DFT results

## HfTi₃N₄ (space group Pm3̄m)
r2SCAN results
mean interband ε″ (800–2500 nm): 5.4

## MnPd₆Ag (space group P4/mmm)
r2SCAN results
relative change in magnetic moment per unit volumetric strain, (dM/M)/(dV/V): 0.37
modulus of hydrostatic compression: 159 GPa

## Ba₈PtAu₂Zn (space group P2/m)
r2SCAN results
Drude plasma frequency: 1.90 eV
vF,rms: 2.87 ×10⁵ m/s
λ × ρ0: 42.1 ×10⁻¹⁶ Ω m²
minimum plasma frequency: 1.76 eV
maximum plasma frequency: 2.03 eV
ρ × λ (best axis): 36.8 ×10⁻¹⁶ Ω m²

## Zr5TiAl3 (space group P63/mcm)
r2SCAN results
Zr 4d PDOS per atom integrated over occupied states: 3.2
Zr 4d-band center vs. EF (occupied states): -1.44 eV
Ti 3d PDOS per atom integrated over occupied states: 2.8
Ti 3d-band center vs. EF (occupied states): -1.22 eV
Al 3p PDOS per atom integrated over occupied states: 2.4
Al 3p-band center vs. EF (occupied states): -2.00 eV

## YMgGa₄ (space group Immm)
r2SCAN results
absorption cross section per unit volume of a small sphere in water from 400 to 700 nm: 9.3 μm²/μm³
absorption cross section per unit volume of a small sphere in water from 700 to 1350 nm: 3.6 μm²/μm³

## Cs₂CrS₄ (space group Pnma)
r2SCAN+rVV10 results
mean atoms-in-molecules (AIM) basin volume for Cs: 36.1 Å³
mean atoms-in-molecules (AIM) basin volume for Cr: 9.6 Å³
mean atoms-in-molecules (AIM) basin volume for S: 33.3 Å³

## ZrAuZnGa (space group Pmmm)
r2SCAN results
unscreened Drude plasma frequency ħω_p: 5.24 eV
smallest principal value of unscreened ħω_p: 4.98 eV
energy of the lowest plasmon mode: 14.30 eV
fraction of incident sunlight absorbed by an opaque specimen: 44 %
visible light transmittance of a 10 nm film: 31 %
hyperbolic spectral bandwidth Δ(ħω): 0.00 eV

## Li2DySbS4 (space group P2/m)
HSE06 results
remark: 4f levels left out
calculated bandgap: 2.0 eV